Calculated properties

Crystal	System	Theory	Remark	Result
clean AlN(10-10)	surface Al atom (bonded to 3 N, and to O of the adsorbate; 0.1 Å above the adsorbate-free surface's top heavy atom) beside reacted iPrOH (split into C3H7O (on Al) and H (on N)), coverage 1.08 per nm²	r2SCAN ΔSCF on r2SCAN+rVV10 geometries	its lab check passed, but had no case like this; other products may be lower	ΔBE(Al 2p3/2) vs. the substrate peak 0.35 eV; Al 2p3/2 XPS shift due to initial-state effects, measured from the substrate's own peak 0.03 eV; final-state contribution to the Al 2p3/2 core-level shift relative to the substrate peak 0.32 eV
bare α-Al2O3 (0001) substrate	surface Al atom (bonded to 3 O, and to O of the adsorbate; 0.3 Å above the adsorbate-free surface's top heavy atom) beside intact adsorbed iPrOH, coverage 0.73 per nm²	r2SCAN ΔSCF on r2SCAN+rVV10 geometries	-	ΔBE(Al 2p3/2) vs. the substrate peak -0.13 eV; Al 2p3/2 XPS shift due to initial-state effects, measured from the substrate's own peak -0.55 eV; final-state contribution to the Al 2p3/2 core-level shift relative to the substrate peak 0.42 eV
clean RuAl(110)	surface Al atom (bonded to 6 Ru and 3 Al, and to Cl of the adsorbate; level with the adsorbate-free surface's top heavy atom) beside reacted HfCl4 (split into Cl3Hf (on Al and Ru) and Cl (on Al and Ru)), coverage 1.00 per nm²	PBEsol ΔSCF on r2SCAN+rVV10 geometries	its lab check passed, but had no case like this; other products may be lower	ΔBE(Al 2p3/2) vs. the substrate peak 0.78 eV
clean NiAl(110)	surface Al atom (bonded to 6 Ni and 3 Al, and to O of the adsorbate; 0.1 Å above the adsorbate-free surface's top heavy atom) beside reacted W(CO)6 (split into C5O5W (on Al and Ni) and CO (on Ni)), coverage 1.08 per nm²	RPBE ΔSCF on r2SCAN+rVV10 geometries	its lab check passed, but had no case like this; other products may be lower	ΔBE(Al 2p3/2) vs. the substrate peak 0.48 eV